Calculated properties

r²SCAN + T-matrix and Boltzmann transport predicts that Sn on the Ga site in zinc-blende gallium arsenide (charge +1, no free-carrier scattering) (remark: this method missed its lab check on dopants that give free carriers; the defect's scattering is probably a little low) has a phononic thermal conductivity at 300 K with 1 × 10¹⁷ defects per cubic centimeter of 42.6 W/(m K), a 300 K lattice thermal conductivity at a defect density of 1E18 cm-3 of 42.5 W/(m K), a lattice thermal conductivity κ_l (300 K, 1e19 defects/cm³) of 41.5 W/(m K), a κ_L at 300 K with 1 × 10²⁰ defects/cm³ of 34.7 W/(m K) and a phonon thermal conductivity at 300 K and a defect density of 1 × 10²¹ cm⁻³ of 19.1 W/(m K).

r²SCAN + T-matrix and Boltzmann transport predicts that interstitial H in monoclinic HfO2 (P21/c) (charge +1, no free-carrier scattering, 1e20 defects/cm³, averaged over directions) (remark: this method missed its lab check on dopants that give free carriers; the defect's scattering is probably a little low; the host's anharmonic force constants fit less well than usual) has a phonon thermal conductivity k_ph at 300 K for a Casimir length of 20 nm of 5.18 W/(m K), a phonon thermal conductivity k_ph at 300 K for a Casimir length of 100 nm of 8.06 W/(m K) and a phonon thermal conductivity k_ph at 300 K for a Casimir length of 1000 nm of 11.2 W/(m K).

PBEsol (partly with r²SCAN force constants) + T-matrix and Boltzmann transport predicts that Ca on the Ga site in monoclinic gallium oxide (octahedral Ga site, charge -1, no free-carrier scattering, 1e20 defects/cm³, averaged over directions) (remark: the same calculation in r2SCAN missed its lab check on dopants that give free carriers; the defect's scattering is probably a little low) has a phonon thermal conductivity k_ph at 300 K for a Casimir length of 20 nm of 5.34 W/(m K), a phonon thermal conductivity k_ph at 300 K for a Casimir length of 100 nm of 8.46 W/(m K) and a phonon thermal conductivity k_ph at 300 K for a Casimir length of 1000 nm of 12.6 W/(m K).

PBEsol (partly with r²SCAN force constants) + T-matrix and Boltzmann transport gives Cl on C's site in 3C-SiC (F-43m) (charge +3, no free-carrier scattering, 1e20 defects/cm³) (remark: the same calculation in r2SCAN missed its lab check on dopants that give free carriers; the defect's scattering is probably a little low; may not be converged in the phonon mesh; from a small supercell, whose images affect the defect strongly) a phonon thermal conductivity k_ph at 300 K for a Casimir length of 20 nm of 28.1 W/(m K), a phonon thermal conductivity k_ph at 300 K for a Casimir length of 100 nm of 59.5 W/(m K) and a phonon thermal conductivity k_ph at 300 K for a Casimir length of 1000 nm of 110 W/(m K).

r²SCAN + T-matrix and Boltzmann transport gives substitutional S in silicon-I (charge +2, no free-carrier scattering, 1e20 defects/cm³) (remark: this method missed its lab check on dopants that give free carriers) a κ_lat at 300 K with the defects modeled as pure mass disorder of 163 W/(m K) and a lattice thermal conductivity at 300 K with defect scattering from force-constant changes only of 125 W/(m K).

PBEsol (partly with r²SCAN force constants) + T-matrix and Boltzmann transport gives As in an interstitial position in w-aluminum nitride (charge -1, no free-carrier scattering, averaged over directions) (remark: the same calculation in r2SCAN missed its lab check on dopants that give free carriers; the defect's scattering is probably a little low; rough, as it's largely extrapolated to long waves; rough, as an atom is too loosely held to be harmonic) a phonon thermal conductivity at 300 K and a defect density of 1 × 10²¹ cm⁻³ of 14.3 W/(m K).

r²SCAN + T-matrix and Boltzmann transport gives Li on the Si site in β-silicon nitride (P63/m) (charge -3, no free-carrier scattering, 1e20 defects/cm³, averaged over directions) (remark: this method missed its lab check on dopants that give free carriers; the defect's scattering is probably a little low; this method makes the pure crystal's conductivity far too high) a phonon thermal conductivity k_ph at 300 K for a Casimir length of 20 nm of 17.5 W/(m K), a phonon thermal conductivity k_ph at 300 K for a Casimir length of 100 nm of 34.9 W/(m K) and a phonon thermal conductivity k_ph at 300 K for a Casimir length of 1000 nm of 66.9 W/(m K).

r²SCAN + T-matrix and Boltzmann transport gives Mg on Ga's site in wurtzite GaN (P63mc) (charge -1, no free-carrier scattering, averaged over directions) (remark: this method missed its lab check on dopants that give free carriers; the defect's scattering is probably a little low) a phononic thermal conductivity at 300 K with 1 × 10¹⁷ defects per cubic centimeter of 240 W/(m K), a 300 K lattice thermal conductivity at a defect density of 1E18 cm-3 of 239 W/(m K), a lattice thermal conductivity κ_l (300 K, 1e19 defects/cm³) of 225 W/(m K), a κ_L at 300 K with 1 × 10²⁰ defects/cm³ of 166 W/(m K) and a phonon thermal conductivity at 300 K and a defect density of 1 × 10²¹ cm⁻³ of 75.6 W/(m K).

PBEsol (partly with r²SCAN force constants) + T-matrix and Boltzmann transport gives Na on Ga's site in ZnInGaO4 (R3m) (ordered model, charge -2, no free-carrier scattering, 1e20 defects/cm³, averaged over directions) (remark: the same calculation in r2SCAN missed its lab check on dopants that give free carriers; the real, disordered material conducts heat much less well) a κ_lat at 300 K with the defects modeled as pure mass disorder of 22.7 W/(m K).

PBEsol (partly with r²SCAN force constants) + T-matrix and Boltzmann transport gives Na in an interstitial position in diamond (carbon) (charge +1, no free-carrier scattering, 1e20 defects/cm³) (remark: the same calculation in r2SCAN missed its lab check on dopants that give free carriers; from a small supercell, whose images affect the defect strongly) a phonon thermal conductivity k_ph at 300 K for a Casimir length of 20 nm of 55.7 W/(m K), a phonon thermal conductivity k_ph at 300 K for a Casimir length of 100 nm of 127 W/(m K) and a phonon thermal conductivity k_ph at 300 K for a Casimir length of 1000 nm of 241 W/(m K).

HSE06 (partly with r²SCAN force constants) + T-matrix and Boltzmann transport predicts that Sn on the In site in zinc-blende indium phosphide (F-43m) (charge +1, no free-carrier scattering, 1e20 defects/cm³) (remark: the same calculation in r2SCAN missed its lab check on dopants that give free carriers; the defect's scattering is probably a little low) has a phonon thermal conductivity k_ph at 300 K for a Casimir length of 20 nm of 4.79 W/(m K), a phonon thermal conductivity k_ph at 300 K for a Casimir length of 100 nm of 13.0 W/(m K) and a phonon thermal conductivity k_ph at 300 K for a Casimir length of 1000 nm of 33.6 W/(m K).

HSE06 (partly with r²SCAN force constants) + T-matrix and Boltzmann transport gives Ca on the Si site in zinc-blende GeSi (ordered model, charge -2, Ca relaxed off the site, no free-carrier scattering, 1e20 defects/cm³) (remark: the same calculation in r2SCAN missed its lab check on dopants that give free carriers; from a small supercell, whose images affect the defect strongly; the real, disordered material conducts heat much less well) a phonon thermal conductivity k_ph at 300 K for a Casimir length of 20 nm of 6.69 W/(m K), a phonon thermal conductivity k_ph at 300 K for a Casimir length of 100 nm of 11.8 W/(m K) and a phonon thermal conductivity k_ph at 300 K for a Casimir length of 1000 nm of 18.6 W/(m K).